Computed values

Q: What does HSE06 hybrid DFT give for an oxygen–hafnium divacancy (V_O–V_Hf) in zircon-type HfSiO4 (remark: v_Hf–v_O(-4) may not be converged)?
A: The transition level above valence band (-3/-4) is 4.80 eV and the transition level below conduction band (-3/-4) is 2.44 eV.

Task: estimate the PBE0 result for Al on Zr's site next to Si on Hf's site in HfZrO4 (space group Pc) (an ordered alloy) (remark: the host may rearrange around Al_Zr–Si_Hf(+1)).
Answer: transition level above valence band (+1/0) 1.33 eV

Task: estimate the r²SCAN with HSE06 band edges result for a Si antisite on the Mg site (Si_Mg) in Na2MgSi5O12 clinopyroxene (remark: further charges may be stable).
Answer: transition level above valence band (+2/+1) 4.31 eV, transition level below conduction band (+2/+1) 2.70 eV, transition level above valence band (+1/0) 4.83 eV and transition level below conduction band (+1/0) 2.17 eV

Task: estimate the r²SCAN+rVV10 with HSE06 band edges result for the Ca self-interstitial (Ca_i) in olivine-type Ca2SiSe4 (remark: further charges may be stable).
Answer: transition level above valence band (+2/0) 2.45 eV and transition level below conduction band (+2/0) 1.00 eV

Q: What does HSE06 hybrid DFT give for interstitial H (H_i) in bismuth copper tungsten oxide (BiCuW2O8) (space group No. 2)?
A: The transition level above valence band (+1/0) is 1.53 eV, the transition level below conduction band (+1/0) is 0.82 eV, the transition level above valence band (0/-1) is 2.13 eV and the transition level below conduction band (0/-1) is 0.21 eV.

Task: estimate the r²SCAN with HSE06 band edges result for a missing Ti atom (V_Ti) in copper titanium selenide (Cu2TiSe3) (space group No. 12) (remark: further charges may be stable).
Answer: transition level above valence band (0/-1) 0.03 eV, transition level below conduction band (0/-1) 0.81 eV, transition level above valence band (-1/-2) 0.10 eV and transition level below conduction band (-1/-2) 0.74 eV

Task: estimate the r²SCAN+rVV10 with HSE06 band edges result for interstitial H (H_i) in W3Te2Se4 (space group No. 187).
Answer: transition level above valence band (+1/0) 1.04 eV and transition level below conduction band (+1/0) 0.05 eV

Q: What does HSE06 hybrid DFT give for a missing Zn atom (V_Zn) in Zn8Se7S (space group No. 216) (site 16e at 0.62 0.62 0.62)?
A: The transition level above valence band (+2/0) is 0.29 eV, the transition level below conduction band (+2/0) is 2.17 eV, the transition level above valence band (0/-1) is 0.57 eV, the transition level below conduction band (0/-1) is 1.89 eV, the transition level above valence band (-1/-2) is 0.75 eV and the transition level below conduction band (-1/-2) is 1.71 eV.